We ran r²SCAN+U on Na3Fe2(PO4)3 in C2/c, No. 15 and found that its density of states effective mass for electrons is 34 m_e, its effective density of states at the conduction band edge at room temperature is 5e+21 cm⁻³, its gap to the next-higher conduction band in the same spin channel is 0.00 eV, its hole effective mass is 2.7 m_e, its density of states effective mass of holes is 2.9 m_e and its effective density of states in the valence band at room temperature is 1.3e+20 cm⁻³.
We ran r²SCAN on K3PO3S in R3c, No. 161 and found that its density of states effective mass for electrons is 0.46 m_e, its effective density of states at the conduction band edge at room temperature is 7.9e+18 cm⁻³, its gap to the next-higher conduction band is 1.05 eV, its hole effective mass is 26 m_e, its density of states effective mass of holes is 22 m_e and its effective density of states in the valence band at room temperature is 2.7e+21 cm⁻³.
We ran r²SCAN+rVV10 on Cs3US4 in P2/c and found that its density of states effective mass for electrons is 20 m_e, its effective density of states at the conduction band edge at room temperature is 2.3e+21 cm⁻³, its gap to the next-higher conduction band in the same spin channel is 0.06 eV, its density of states effective mass of holes is 15 m_e, its effective density of states in the valence band at room temperature is 1.5e+21 cm⁻³ and its energy separation to the next valence band of the same spin is 0.44 eV.
When C10H28ClN5O11S in C2 is calculated with r²SCAN+rVV10, the density of states effective mass for electrons is 22 m_e, the effective density of states at the conduction band edge at room temperature is 2.6e+21 cm⁻³, the gap to the next-higher conduction band is 1.10 eV, the density of states effective mass of holes is 21 m_e, the effective density of states in the valence band at room temperature is 2.3e+21 cm⁻³ and the E(VB) − E(VB−1) is 0.31 eV.
We ran r²SCAN on K3(B12H12)I in R-3m, No. 166 and found that its density of states effective mass for electrons is 0.44 m_e, its effective density of states at the conduction band edge at room temperature is 7.2e+18 cm⁻³, its gap to the next-higher conduction band is 0.68 eV, its hole effective mass is 2.8 m_e, its density of states effective mass of holes is 9.1 m_e and its effective density of states in the valence band at room temperature is 6.9e+20 cm⁻³.
We ran r²SCAN+U on MgFeP2O7 in P-1, No. 2 and found that its density of states effective mass for electrons is 16 m_e, its effective density of states at the conduction band edge at room temperature is 1.5e+21 cm⁻³, its gap to the next-higher conduction band in the same spin channel is 0.04 eV, its density of states effective mass of holes is 24 m_e, its effective density of states in the valence band at room temperature is 3e+21 cm⁻³ and its energy separation to the next valence band of the same spin is 0.00 eV.
We ran r²SCAN on Cs3Re4O4(PO4)3 in P-43m and found that its density of states effective mass for electrons is 4.9 m_e, its effective density of states at the conduction band edge at room temperature is 2.7e+20 cm⁻³, its gap to the next-higher conduction band in the same spin channel is 0.24 eV, its energy separation to the opposite-spin conduction band minimum is 0.35 eV, its hole effective mass is 7.9 m_e and its density of states effective mass of holes is 6.0 m_e.
When C38H20N4O2 in P-1, No. 2 is calculated with r²SCAN+rVV10, the density of states effective mass for electrons is 5.0 m_e, the effective density of states at the conduction band edge at room temperature is 2.8e+20 cm⁻³, the gap to the next-higher conduction band is 1.86 eV, the hole effective mass is 4.2 m_e, the density of states effective mass of holes is 8.7 m_e and the effective density of states in the valence band at room temperature is 6.4e+20 cm⁻³.
When C5H4N4S in Ibam is calculated with r²SCAN+rVV10, the density of states effective mass for electrons is 3.1 m_e, the effective density of states at the conduction band edge at room temperature is 1.4e+20 cm⁻³, the gap to the next-higher conduction band is 0.27 eV, the hole effective mass is 15 m_e, the density of states effective mass of holes is 12 m_e and the effective density of states in the valence band at room temperature is 1e+21 cm⁻³.
We ran r²SCAN+U on FrGdW2O8 in C2/c, No. 15 and found that its density of states effective mass for electrons is 5.7 m_e, its effective density of states at the conduction band edge at room temperature is 3.4e+20 cm⁻³, its gap to the next-higher conduction band in the same spin channel is 0.10 eV, its hole effective mass is 2.2 m_e, its density of states effective mass of holes is 2.3 m_e and its effective density of states in the valence band at room temperature is 8.9e+19 cm⁻³.
We ran r²SCAN+rVV10 on NH4LuCl4 in C2/c, No. 15 and found that its density of states effective mass for electrons is 7.1 m_e, its effective density of states at the conduction band edge at room temperature is 4.7e+20 cm⁻³, its gap to the next-higher conduction band is 0.01 eV, its hole effective mass is 3.7 m_e, its density of states effective mass of holes is 5.0 m_e and its effective density of states in the valence band at room temperature is 2.8e+20 cm⁻³.
When KLiMnI4 in I-4, No. 82 is calculated with r²SCAN+U+rVV10, the density of states effective mass for electrons is 1.4 m_e, the effective density of states at the conduction band edge at room temperature is 4.2e+19 cm⁻³, the gap to the next-higher conduction band in the same spin channel is 0.14 eV, the hole effective mass is 14 m_e, the density of states effective mass of holes is 10 m_e and the effective density of states in the valence band at room temperature is 8.2e+20 cm⁻³.
We ran r²SCAN+rVV10 on TlPbDyCl6 in P-31c and found that its density of states effective mass for electrons is 1.6 m_e, its effective density of states at the conduction band edge at room temperature is 5.3e+19 cm⁻³, its gap to the next-higher conduction band is 0.00 eV, its hole effective mass is 1.4 m_e, its density of states effective mass of holes is 1.4 m_e and its effective density of states in the valence band at room temperature is 3.9e+19 cm⁻³.
When Cs2Rb2ZnAs2 in R-3m, No. 166 is calculated with r²SCAN+rVV10, the density of states effective mass for electrons is 0.28 m_e, the effective density of states at the conduction band edge at room temperature is 3.8e+18 cm⁻³, the gap to the next-higher conduction band is 1.43 eV, the hole effective mass is 1.6 m_e, the density of states effective mass of holes is 3.2 m_e and the effective density of states in the valence band at room temperature is 1.5e+20 cm⁻³.
We ran r²SCAN+rVV10 on C8H6Cl2O2 in P-1 and found that its density of states effective mass for electrons is 2.8 m_e, its effective density of states at the conduction band edge at room temperature is 1.2e+20 cm⁻³, its gap to the next-higher conduction band is 0.11 eV, its hole effective mass is 16 m_e, its density of states effective mass of holes is 13 m_e and its effective density of states in the valence band at room temperature is 1.1e+21 cm⁻³.
We ran r²SCAN on Pb2ScPaO6 in C2/m and found that its density of states effective mass for electrons is 0.41 m_e, its effective density of states at the conduction band edge at room temperature is 6.5e+18 cm⁻³, its gap to the next-higher conduction band is 0.66 eV, its hole effective mass is 0.82 m_e, its density of states effective mass of holes is 1.5 m_e and its effective density of states in the valence band at room temperature is 4.7e+19 cm⁻³.
We ran r²SCAN on Li5BiS4 in Immm, No. 71 and found that its density of states effective mass for electrons is 1.1 m_e, its effective density of states at the conduction band edge at room temperature is 2.8e+19 cm⁻³, its gap to the next-higher conduction band is 0.23 eV, its hole effective mass is 0.58 m_e, its density of states effective mass of holes is 2.8 m_e and its effective density of states in the valence band at room temperature is 1.2e+20 cm⁻³.
When TlCu2AsCl6 in R-3, No. 148 is calculated with r²SCAN+rVV10, the density of states effective mass for electrons is 0.73 m_e, the effective density of states at the conduction band edge at room temperature is 1.6e+19 cm⁻³, the gap to the next-higher conduction band is 0.30 eV, the hole effective mass is 6.9 m_e, the density of states effective mass of holes is 16 m_e and the effective density of states in the valence band at room temperature is 1.6e+21 cm⁻³.
We ran r²SCAN+rVV10 on C16H24Br2O8 in P-1, No. 2 and found that its density of states effective mass for electrons is 11 m_e, its effective density of states at the conduction band edge at room temperature is 8.7e+20 cm⁻³, its gap to the next-higher conduction band is 0.41 eV, its hole effective mass is 32 m_e, its density of states effective mass of holes is 13 m_e and its effective density of states in the valence band at room temperature is 1.1e+21 cm⁻³.
When Sr2Al2SiO7 in P21 is calculated with r²SCAN, the density of states effective mass for electrons is 0.44 m_e, the effective density of states at the conduction band edge at room temperature is 7.4e+18 cm⁻³, the gap to the next-higher conduction band is 1.89 eV, the hole effective mass is 6.6 m_e, the density of states effective mass of holes is 8.0 m_e and the effective density of states in the valence band at room temperature is 5.7e+20 cm⁻³.
When Fe2H2Br7 in P1, No. 1 is calculated with r²SCAN+U+rVV10, the density of states effective mass for electrons is 11 m_e, the effective density of states at the conduction band edge at room temperature is 9.6e+20 cm⁻³, the gap to the next-higher conduction band in the same spin channel is 0.06 eV, the hole effective mass is 21 m_e, the density of states effective mass of holes is 9.8 m_e and the effective density of states in the valence band at room temperature is 7.8e+20 cm⁻³.
When double perovskite Ba2MnWO6 in Fm-3m is calculated with r²SCAN+U, the density of states effective mass for electrons is 3.7 m_e, the effective density of states at the conduction band edge at room temperature is 1.8e+20 cm⁻³, the gap to the next-higher conduction band in the same spin channel is 0.29 eV, the hole effective mass is 10 m_e, the density of states effective mass of holes is 17 m_e and the effective density of states in the valence band at room temperature is 1.7e+21 cm⁻³.
We ran r²SCAN on Na2CePuS4 in P2/m, No. 10 and found that its density of states effective mass for electrons is 14 m_e, its effective density of states at the conduction band edge at room temperature is 1.3e+21 cm⁻³, its gap to the next-higher conduction band in the same spin channel is 0.05 eV, its density of states effective mass of holes is 28 m_e, its effective density of states in the valence band at room temperature is 3.7e+21 cm⁻³ and its energy separation to the next valence band of the same spin is 0.61 eV.
We ran r²SCAN on Sm3GaO6 in Cmc21, No. 36 and found that its density of states effective mass for electrons is 0.48 m_e, its effective density of states at the conduction band edge at room temperature is 8.2e+18 cm⁻³, its gap to the next-higher conduction band is 0.81 eV, its hole effective mass is 2.2 m_e, its density of states effective mass of holes is 3.7 m_e and its effective density of states in the valence band at room temperature is 1.8e+20 cm⁻³.